Calculated properties

clean NiSi(010) surface (indexed in Pnma with b as the shortest axis), surface Ni atom (bonded to 4 Si, and to C and Ga of the adsorbate; 0.5 Å above the adsorbate-free surface's top heavy atom) beside intact adsorbed GaMe3, adsorbed at a surface density of 0.89 × 10¹⁴ per cm²
functional: RPBE ΔSCF on r2SCAN+rVV10 geometries
remark: its lab check passed, but had no case like this; the thin slab distorts; the surface is metastable, as it has a lower form; its calibration, in a metal, may not carry over; at best metastable, as a reacted form is lower
binding energy of the Ni 2p3/2 photoemission line (zero at the Fermi level, calibrated using one measured line): 853.01 eV

clean NiAl(110), surface Ni atom (bonded to 6 Al and 4 Ni, and to C of the adsorbate; 0.1 Å below the adsorbate-free surface's top heavy atom; one of 2 alike) beside intact adsorbed CH2, adsorbed at a surface density of 1.08 × 10¹⁴ per cm²
functional: PBEsol ΔSCF on r2SCAN+rVV10 geometries
remark: its lab check passed, but had no case like this
binding energy of the Ni 2p3/2 photoemission line (zero at the Fermi level, calibrated using one measured line): 852.78 eV
Ni 2p3/2 BE shift from the substrate signal: -0.09 eV